Computed values

Task: estimate the MACE-MPA-0 (machine-learned potential) result for Ca₂OS in Pmma.
Answer: V/N 18.6 Å³/atom

Task: estimate the MEAM (force field) result for CSi₄ in Imm2 (biaxially strained by +4.5% in the (001) plane).
Answer: energy difference ΔE with respect to the unstrained lattice 37.92 meV/atom and mean in-plane stress (negative in compression) 8.140 GPa

Task: estimate the PET-OMat-S (machine-learned potential) result for AlGa₄InO₁₂Sc₂ in C2 (-2% [100] uniaxial strain).
Answer: energy difference ΔE with respect to the unstrained lattice 2.374 meV/atom and tension-positive uniaxial stress -3.237 GPa

Task: estimate the r²SCAN result for Mg2PN3 in Cmc21 (-2.4% biaxial strain in the (100) plane).
Answer: calculated lowest direct band-gap energy E_dir 5.069 eV